[r2SCAN] GaFe3Ti2 in P6_3/mmc, no. 194: shear modulus = 84.9 GPa, Young's modulus = 212 GPa, Poisson ratio = 0.25, density = 6.84 g/cm³, hydrostatic bulk modulus = 141 GPa, universal anisotropy index = 0.65
[r2SCAN] Pt5GaSb in P4/mmm: shear modulus = 69.6 GPa, Young's modulus = 187 GPa, Poisson ratio = 0.35, density = 16.5 g/cm³, hydrostatic bulk modulus = 203 GPa, universal anisotropy index = 0.43
[r2SCAN] RhLa2B10 in Pbam, no. 55: shear modulus = 148 GPa, Young's modulus = 352 GPa, Poisson ratio = 0.19, density = 5.76 g/cm³, hydrostatic bulk modulus = 190 GPa, universal anisotropy index = 0.31
[r2SCAN] GaPt7Ca2Si3 in I-4m2, no. 119: shear modulus = 54.4 GPa, Young's modulus = 146 GPa, Poisson ratio = 0.34, density = 11.9 g/cm³, hydrostatic bulk modulus = 155 GPa, universal anisotropy index = 0.10
[r2SCAN] Al2GaTi2 in P4/m, no. 83: shear modulus = 85.0 GPa, Young's modulus = 206 GPa, Poisson ratio = 0.21, density = 4.63 g/cm³, hydrostatic bulk modulus = 119 GPa, universal anisotropy index = 0.38
[r2SCAN+rVV10] La3PN in P21/m: shear modulus = 21.1 GPa, Young's modulus = 53.8 GPa, Poisson ratio = 0.28, density = 5.08 g/cm³, hydrostatic bulk modulus = 38.9 GPa, universal anisotropy index = 0.59
[r2SCAN] Mo2WTi3B4 in Amm2, no. 38: shear modulus = 198 GPa, Young's modulus = 474 GPa, Poisson ratio = 0.20, density = 8.27 g/cm³, hydrostatic bulk modulus = 259 GPa, universal anisotropy index = 0.04
[r2SCAN] MnLaSe3 in Pnma, no. 62: shear modulus = 29.3 GPa, Young's modulus = 77.1 GPa, Poisson ratio = 0.32, density = 6.16 g/cm³, hydrostatic bulk modulus = 70.1 GPa, universal anisotropy index = 0.08